First-principles data

[PBEsol] Ba₃Sc₄O₉ in R3, cell parameters taken from Sr₃Sc₄O₉: harmonic mean of the directional hole effective masses = 1.171 m_0
[r²SCAN] TiTa₂Mo in Pm3̄m: calculated electronic band gap = 0.00 eV
[r2SCAN+D3(BJ)] GeTeS₄ in P2/m: mass density = 4.105 g cm⁻³, mean nearest-neighbour (NN) spacing = 2.471 Å, a-axis length = 5.898 Å, cell length b = 3.576 Å, c lattice constant = 6.299 Å, β (conventional cell) = 90.07 deg
[PBEsol] C12H16Cl2AuN4O2 in P-1 (remark: doubtful: a missing or small moment may come from starting with too little spin, or none): D(E) averaged from about 0.4 eV below to about 0.4 eV above E_F = 0.074 states/eV per atom